Formula  System  Theory  Remark  Shortest bond length Hf-O [Å]  Longest bond length Hf-O [Å]
clean monoclinic HfO2(001) slab  surface Hf atom (bonded to 6 O; 0.9 Å below the adsorbate-free surface's top heavy atom) beside intact adsorbed trisilylamine, adsorbate coverage of 0.95 per nm²  r²SCAN+rVV10  the surface is metastable, as it has a lower form; at best metastable, as a reacted form is lower; a bond of the surface opens  2.03  2.22